DFT results

According to PBEsol, Ti2MgZnGa2 (P-3m1, #164) (2/2 SL) has a calculated band gap of 0.00 eV. At the HSE06 level, Cu2Ni2InSb (Imm2, #44) (1/1 SL) shows a calculated band gap of 0.00 eV.